First-principles data

[r2SCAN] monoclinic Pd8In2Sn in C2/m, No. 12: Pd 4d projected DOS at the Fermi level (states/eV per Pd atom) = 0.33, In 5s projected DOS at the Fermi level (states/eV per In atom) = 0.093, In 5p projected DOS at the Fermi level (states/eV per In atom) = 0.38, Sn 5s projected DOS at the Fermi level (states/eV per Sn atom) = 0.10, Sn 5p projected DOS at the Fermi level (states/eV per Sn atom) = 0.43